Calculated properties

formula  case  method  remark  change in apparent activation energy relative to the clean surface, both measured from the gas phase [eV]
hydrogen loss from adsorbed H$_{2}$O$_{2}$ (H$_{2}$O$_{2}$* → OOH* + H*) on the Ir(111) slab carrying 1.9 preadsorbed C5H4Me groups per nm²  A = 1.61 nm²  rev-vdW-DF2  this method missed its lab check on clean surfaces' barriers; the clean surface's cell may differ in width  -0.18